Simulation summary

HSE06 gives TaNbCo6Al4 (space group I4/mmm) a formation energy per atom of -0.25 eV atom⁻¹.
r2SCAN predicts that cubic Ca2AgSi (space group Fm-3m, #225) has a formation energy per atom of -0.38 eV atom⁻¹.
BLYP predicts that tetragonal YNiAl5 (space group P4/mmm, #123) has a formation energy per atom of -0.52 eV atom⁻¹.
PET-OMat-S (machine-learned potential) predicts that tetragonal Cs2YbCl4 (space group I4/mmm, #139) has a formation energy per atom of -2.08 eV atom⁻¹.
HSE06 predicts that PtCoNi2Si2 (space group P4mm) (remark: doubtful: a missing or small moment may come from starting with too little spin, or none) has a formation energy per atom of -0.46 eV atom⁻¹.
PBEsol predicts that triclinic LiSn2Cl5 (space group P1, #1) has a formation energy per atom of -1.23 eV atom⁻¹.
SCAN gives tetragonal Mo4WRu3 (space group I4/mmm, #139) a formation energy per atom of 0.24 eV atom⁻¹.
optB86b-vdW gives monoclinic BiSbSTeSe (space group Cm, #8) (remark: doubtful: it includes the strain energy of another functional's geometry) a formation energy per atom of -0.31 eV atom⁻¹.
HSE06 predicts that orthorhombic VWMoSi6 (space group Fmm2, #42) has a formation energy per atom of -0.46 eV atom⁻¹.
RPA@r2SCAN predicts that orthorhombic Pt3In (space group Cmmm, #65) has a formation energy per atom of -0.36 eV atom⁻¹.
PBEsol predicts that Zr6NiIn2 (space group P-62m) has a formation energy per atom of -0.30 eV atom⁻¹.
r2SCAN+SOC gives rhombohedral InBiSe2 (space group R3m, #160) a formation energy per atom of -0.34 eV atom⁻¹.
r2SCAN+rVV10 predicts that triclinic Fe8Ga2AlZn (space group P-1, #2) has a formation energy per atom of -0.13 eV atom⁻¹.
HSE06+D3(BJ) predicts that monoclinic Ga2Se2S (space group Cm, #8) has a formation energy per atom of -0.69 eV atom⁻¹.
PBEsol+D3(BJ) gives rhombohedral InAlS3 (space group R3c, #161) (remark: doubtful: it includes the strain energy of another functional's geometry) a formation energy per atom of -0.95 eV atom⁻¹.
PET-OMat-S (machine-learned potential) gives rhombohedral AcInSe2 (space group R-3m, #166) a formation energy per atom of -1.35 eV atom⁻¹.
LDA gives tetragonal Sc6Ag4AlIn (space group I4/mmm, #139) (remark: doubtful: it includes the strain energy of another functional's geometry) a formation energy per atom of -0.36 eV atom⁻¹.
HSE06+D3(BJ) gives BiSeBr (space group R3m) a formation energy per atom of -0.67 eV atom⁻¹.
PBEsol gives orthorhombic Sr2AgMg (space group Amm2, #38) a formation energy per atom of -0.14 eV atom⁻¹.
r2SCAN+SOC gives cubic TiV3 (space group Fm-3m, #225) a formation energy per atom of 0.08 eV atom⁻¹.
r2SCAN+SOC predicts that monoclinic Ga2AlAsTe3 (space group Cm, #8) has a formation energy per atom of -0.44 eV atom⁻¹.
r2SCAN gives hexagonal TaNb5N6 (space group P-6m2, #187) a formation energy per atom of -1.30 eV atom⁻¹.
PET-OMat-S (machine-learned potential) gives tetragonal HfTaMg2 (space group P4/mmm, #123) a formation energy per atom of 0.30 eV atom⁻¹.
LDA predicts that orthorhombic CuCdVO4 (space group Cmcm, #63) has a formation energy per atom of -1.78 eV atom⁻¹.
r2SCAN predicts that cubic Y2PtPd (space group Fm-3m, #225) has a formation energy per atom of -1.12 eV atom⁻¹.
HSE06 gives tetragonal SrZrCo2 (space group P4/mmm, #123) (remark: doubtful) a formation energy per atom of -0.05 eV atom⁻¹.
PBEsol predicts that tetragonal CaZrPt2 (space group P4/mmm, #123) has a formation energy per atom of -0.95 eV atom⁻¹.
HSE06 gives Au2AgAl (space group P4/mmm) a formation energy per atom of -0.25 eV atom⁻¹.
r2SCAN+SOC predicts that trigonal HfTiVN3 (space group P3m1, #156) has a formation energy per atom of -1.62 eV atom⁻¹.
PBEsol predicts that rhombohedral Ba2SrRuO6 (space group R-3, #148) (remark: not the ground state) has a formation energy per atom of -2.21 eV atom⁻¹.
SOGGA11 gives HfNbTi2C4 (space group Pmm2) a formation energy per atom of -1.08 eV atom⁻¹.
PET-OMAD-S (machine-learned potential) gives rhombohedral Nb2GaC (space group R-3m, #166) a formation energy per atom of -0.56 eV atom⁻¹.